formula	case	functional	remark	energy of the initial state relative to the neutral dangling bond alone, H2 in the gas and an electron at the conduction edge of Si [eV]	energy of the transition state relative to the neutral dangling bond alone, H2 in the gas and an electron at the conduction edge of Si [eV]
Si dangling bond back-bonded to three Si atoms near the Al₂O₃/Si(001) interface	0.9 Å into the Si from interface 1, the upper (001) face of Si against Al2O3, total charge -1, reaction: Si-H + H in a bond of the channel → bare Si + H2	HISS	one path at one site in one model; the bonds that change differ from those named; the same calculation in HSE06 missed its lab check	-0.96	1.36